First-principles data

## Tm-Pt-Sn compound TmPtSn [P-62m, #189]
r2SCAN meta-GGA results
interband ε2 (3 eV): 17
interband ε2 (5 eV): 8.4

## sodium barium rhenium oxide (NaBa4Re3O12) [Im-3m, #229]
r2SCAN meta-GGA results
volume: 13.5 Å³/atom